DFT results

r2SCAN+rVV10 shifted to the HSE06 gap run on Hg₁₁Ga₄As₄Br₁₆ [C2/m] finished: refractive index along the b axis at 589 nm = 2.32, refractive index n along [100] at λ = 589 nm = 2.39, refractive index n for 589 nm light polarised normal to (001) = 3.23
r2SCAN+U shifted to the HSE06 gap run on TiV3(PO4)6 [R3] finished: n(E ⊥ c) at 589 nm = 2.47, real part of the refractive index for E ∥ c at 589 nm = 2.56